| formula | symmetry | system | functional | remark | result | experiment |
|---|---|---|---|---|---|---|
| Sc3Pt4In | R-3m | - | r²SCAN+SOC | - | computed energy band gap 0.00 eV | - |
| CaGa2Al | Pnma | (001) surface plane, 5.6 Å film | HSE06 | - | computed energy band gap 0.00 eV | - |
| BaNi2Si | - | (100) film, about 10 Å thick | r2SCAN | - | DOS near EF (about ±0.2 eV) 0.579 states/eV per atom | - |
| Ru2B3 | P63/mmc | S substituting for B (6-fold site), 1 in 24 | r2SCAN | - | cell parameter a 2.944 angstrom; cell length c 12.76 angstrom; avg. dopant–NN distance (6 neighbors) 2.257 angstrom; lattice volume change on a per-atom basis 2.379 % | - |
| FeGa2Al6 | - | (10-10)-oriented slab, about 12 Å thick (on the ordered crystal's own axes), with In for the outermost Al | PBEsol | - | mean NN distance 2.537 angstrom; geometric thickness (center to center of the outermost atoms) 11.37 angstrom; substituent–host NN distance in the slab 2.874 angstrom | - |
| Na5Cl4Br | C2/m | - | r2SCAN | - | atomic volume 22.9 Å3/atom | - |
| CaPtP | P-3m1 | neutral calcium-site vacancy (V_Ca), 54-atom cell | r2SCAN | - | average outward displacement of the defect's nearest neighbors 0.001 angstrom; maximum host-atom displacement 0.210 angstrom | - |
| Ta2Nb4CN5 | P-6m2 | neutral niobium antisite on the tantalum site (Nb_Ta), 48-atom cell | r²SCAN+rVV10+SOC | - | DOS near EF (about ±0.4 eV) 0.280 states/eV per atom | - |
| La5PtZn4 | P4/mmm | - | PBEsol | - | atomic volume 24.8 Å3/atom | - |
| Cd3Zn5S5Se3 | Pm | Bi substituting for Se (next to 3 Cd and 1 Zn), 1 in 6 | SOGGA11 | - | computed energy separation between the highest filled and lowest empty states 0.000 eV | - |
| Al4SbP3 | P-43m | - | r2SCAN | - | atomic volume 22.5 Å3/atom | - |
| Ba2AgAuAs2 | P-6m2 | (11-20) surface plane, 9.1 Å film | r²SCAN+SOC | - | ionization potential 3.45 eV | - |
| Ti3WGeSi7 | P2 | neutral silicon-site vacancy (V_Si) (site 5 of 7), 36-atom cell | PBEsol | - | DOS near EF (about ±0.4 eV) 0.376 states/eV per atom | - |
| W2CrS4Se2 | P3m1 | neutral sulfur-site vacancy (V_S) (site 3 of 4), 36-atom cell | r²SCAN+rVV10 | doubtful: the cells may be in different spin or electronic states, so their differences needn't come from the stated change | total spin moment per cell 8 μB; maximum site-projected spin moment 2.353 μB | - |
| Li2Cu2TeO6 | C2/m | - | r2SCAN | - | cell parameter a 5.686 angstrom; b 8.591 angstrom; cell length c 5.357 angstrom | - |
| Hf3N4 | C2/m | (001) surface plane, 16.2 Å film | HSE06 | - | mean NN distance 2.107 angstrom; film thickness (nucleus to nucleus) 14.46 angstrom; shortest interatomic distance 2.017 angstrom | - |
| stannite-type Cu2CdSiTe4 | - | (100) surface plane, 9.1 Å film | HSE06 | doubtful: the cells may differ in a second way, such as a distortion that only some of them made, so their differences needn't come from the stated change | computed minimum direct energy gap 1.194 eV | - |
| CsPbIBr2 | Pmn21 | - | PBEsol | - | excess enthalpy over a mechanical mixture of Pnma CsPbBr3 and Pnma CsPbI3 9.761 meV atom⁻¹ | - |
| hcp Sn | - | (11-20) surface plane, 11.8 Å film | rVV10 | doubtful | DOS near EF (about ±0.2 eV) 0.594 states/eV per atom | - |
| Sn2Ge5C | Pm | - | PBEsol | - | atomic volume 22.4 Å3/atom | - |
| CdBr2 | R-3m | free-standing 2D crystal, 1 layer | MVS | doubtful | orientationally averaged effective hole mass (harmonic average) 1.081 mₑ | - |
| BeZnTe2 | Pmc21 | (010) surface plane, 14.3 Å film | HSE03 | - | ionization potential 5.45 eV | - |
| BiAs3Se3O4 | Amm2 | - | HSE06 | - | computed energy band gap 0.62 eV | - |
| GaP | R-3m | (0001) surface plane, 6.4 Å film | PBEsol+D3 | - | CBM depth below vacuum 3.04 eV | GaP (cubic, F-43m): electron affinity 4 eV |
| W2N3 | - | sulfur-on-nitrogen substitution (S_N) (3-fold site) in a sheet, 1 in 21 | HISS | doubtful | work function 7.84 eV | - |
| CaLaAsSe | R3m | (11-20) surface, 8.6 Å film | BEEF-vdW | - | CBM depth below vacuum 3.13 eV | - |
| Sr3ScRhO6 | R-3c | silver-on-strontium substitution (Ag_Sr), 1 in 12 | r2SCAN | - | computed widest gap in the density of states around EF 2.458 eV; computed energy separation between the highest filled and lowest empty states 0.000 eV | - |
| NiAgAl2 | P4/mmm | - | r2SCAN | - | DOS near EF (about ±0.4 eV) 0.261 states/eV per atom | - |
| KZrSe2F | P21/m | sulfur-on-selenium substitution (S_Se) (5-fold site), 1 in 16 | HSE06 | - | computed widest gap in the density of states around EF 1.992 eV; computed energy separation between the highest filled and lowest empty states 1.992 eV | - |
| Fe2PtAu | - | (110)-oriented slab, about 8 Å thick, with Ag for the outermost Au | r2SCAN | - | net spin moment 1.65 Bohr magnetons per atom | - |
| NaLiMnI4 | I-4 | - | LDA | doubtful | effective mass of electrons 6.47 mₑ | - |
| tetragonal FeSi2 | - | - | PBEsol+DMFT | - | largest paramagnetic-state d-shell local moment at long times 0.190 μB; largest instantaneous d-shell magnetic moment 1.573 μB | - |